Simulation summary

Formula; Symmetry; Theory; Bulk modulus [GPa]
monoclinic Y4SnBiS2; P2/m, no. 10; r2SCAN; 69
hexagonal Na2AgAuSe2; P-6m2, no. 187; PET-OMat-S (machine-learned potential); 34